Computed values

## Cr1 O5 P1, N(P) center in a sheet, site fraction 1/4
hybrid DFT (HSE06) results
IP: 8.7 eV

## N2 O6 Sb1 Sr4 Ta1 (Amm2)
DFT (LDA) results
average electron effective mass: 0.51 m_e

## Fr1 Rb3 Te2 (P4̄m2), neutral V(Rb) center (site 3 of 3), 24-site supercell
DFT-PBEsol results
total spin magnetic moment of the cell: 0.967 μ_B
largest local magnetic moment (spin contribution): 0.156 μ_B

## In2BiSbTe4 (P2/m), P substituting for Te (next to 2 Bi, 3 In and 1 Sb), 1 in 16
hybrid DFT (HSE06) results
remark: doubtful: it includes the strain energy of another functional's geometry
substitution energy E_sub: 0.7 eV